Simulation summary

Within r²SCAN, the (100) face of alpha-Sr2VO4 (5.7 Å film) is found to have a mean density of states in a window of roughly ±0.2 eV centred on E_F of 0.110 states/eV per atom, a spin polarisation in the vicinity of the Fermi level of 99.47 % and a largest on-site spin moment of 1.279 μB. Within LDA, the (010) face of AgTlS (space group Pnma) (8.7 Å film) is found to have an electron affinity χ of 4.07 eV. The (100) face of ordered Hg0.2Zn0.8S0.6Se0.4 (space group Imm2) (5.9 Å film) was studied in PBEsol, where its ionization potential equals 5.65 eV. MnP-type PdGe (space group Pnma) was studied in r²SCAN, where its mean density of states in a window of roughly ±0.4 eV centred on E_F equals 0.269 states/eV per atom. Within HSE06, the (101) surface of BaLa4 (space group I4/mmm) (11.0 Å film) (remark: doubtful: it includes the strain energy of another functional's geometry) is found to have a specific surface energy of 0.66 J/m2. The (11-20) surface of MgLaSc2Pd4 (space group R-3m) (6.8 Å film) was studied in r²SCAN, where its specific surface energy equals 1.21 J/m2. ordered Cd0.8Zn0.2S0.2Te0.8 (space group Cm) was studied in r²SCAN, where its a-axis length equals 7.750 Å, its cell parameter along the b axis equals 4.474 Å and its c lattice constant equals 18.52 Å. The (100) face of BaLaFeO4 (space group I4mm) (3.8 Å film) was studied in PBEsol, where its ionization potential equals 3.80 eV. Within r²SCAN, CaSrZnBi2 (space group Cmc21) (remark: doubtful: the gap is so narrow that the bands may be inverted) is found to have an electron band mass of 0.05 m0. The (100) face of Nb4W5 (space group I4/mmm) (19.2 Å film) was studied in HISS, where its mean density of states in a window of roughly ±0.2 eV centred on E_F equals 0.523 states/eV per atom. The (101) face of Zr2N (space group I41/amd) (8.1 Å film) was studied in PET-OMat-S (machine-learned potential), where its specific surface energy equals 1.75 J/m2. Ba2ZnBi2 (space group C2/c) was studied in r²SCAN, where its a-axis length equals 10.25 Å, its cell parameter along the b axis equals 14.47 Å and its c lattice constant equals 7.144 Å.